Calculated properties

Hf<sub>6</sub>VZn<sub>5</sub> (Cmmm)
functional: r²SCAN
remark: doubtful; without LO-TO splitting
highest phonon wavenumber at q = 0 (without LO–TO splitting): 199 cm^-1

Cu<sub>2</sub>CdGeS<sub>3</sub>Se(010) slab (Cm), 3.9-Å-thick slab
functional: r²SCAN+rVV10
electron affinity: 4.0 eV

HgZn<sub>3</sub>Te<sub>4</sub> (Pm)
functional: HSE06
calculated widest gap in the density of states around E<sub>F</sub>: 1.397 eV
calculated energy of the lowest unoccupied state relative to the highest occupied state: 1.397 eV

CaNi2O5 (Pmmn), (100) surface, 3.6 Å film
functional: r²SCAN+rVV10
largest local magnetic moment (spin contribution): 0.690 μ_B

MgSc<sub>2</sub>Hf (R-3m), neutral Mg vacancy (VMg), vs. pure elements, 36 atoms/cell
functional: r²SCAN+rVV10
energy of formation: 1.7 eV

Zr<sub>4</sub>PtZn (C2/m)
functional: r²SCAN
DOS near E<sub>F</sub> (about ±0.2 eV): 0.649 states/eV per atom

Pd2AgCuIn (R3m)
functional: r²SCAN+rVV10+SOC
DOS near E<sub>F</sub> (about ±0.4 eV): 0.460 states/eV per atom

RbLiBr<sub>2</sub> (Immm)
functional: TASK
remark: doubtful
directionally averaged hole effective mass (harmonic mean): 1.298 m0

IrRh<sub>8</sub> (I4/mmm)
functional: r²SCAN+D3(BJ)+SOC
DOS near E<sub>F</sub> (about ±0.2 eV): 1.176 states/eV per atom

HfSSe (P2<sub>1</sub>/m), isolated sheet, N = 2 layers
functional: HSEsol
electron affinity: 5.0 eV

TaNb4Ge3 (C2/c)
functional: r²SCAN
unit-cell parameter a: 11.40 Å
length of lattice vector b: 10.16 Å
cell parameter along the c axis: 5.159 Å

K<sub>2</sub>LiBO<sub>3</sub> (P1), N on the O site (NO) (site 3 of 3), substituted fraction x = 1/18
functional: r²SCAN+rVV10
net spin magnetisation per cell: 1 μ_B
largest local magnetic moment (spin contribution): 0.474 μ_B

TaTi2Nb12 (I4/m)
functional: PBEsol
elastic constant C<sub>33</sub>: 251.3 GPa
elastic constant C<sub>44</sub>: 25.07 GPa
Γ-point frequency of the computational cell's topmost phonon branch: 198.8 cm^-1
formation energy referenced to the I4/m phases of TiNb<sub>4</sub> and TaNb<sub>4</sub>: 1.388 meV/atom
Poisson's ratio (Hill): 0.408
longitudinal sound speed in the polycrystalline material: 4.967 km s⁻¹

Ti<sub>4</sub>Pd<sub>4</sub>Zn(001) slab (I4/mmm), 3.8-Å-thick slab
functional: PBEsol
DOS near E<sub>F</sub> (about ±0.2 eV): 1.367 states/eV per atom

Zr2AuB2 (Cmmm)
functional: PBEsol
remark: without LO-TO splitting
highest phonon wavenumber at q = 0 (without LO–TO splitting): 918 cm^-1

PbFCl-type LaSF, Br on the F site (BrF), Br doping level: 25%
functional: DD-r²SCANH
calculated widest gap in the density of states around E<sub>F</sub>: 2.862 eV
calculated energy of the lowest unoccupied state relative to the highest occupied state: 2.862 eV
experiment: undoped LaSF (tetragonal, PbFCl type, P4/nmm): optical gap 3.0 eV (diffuse reflectance)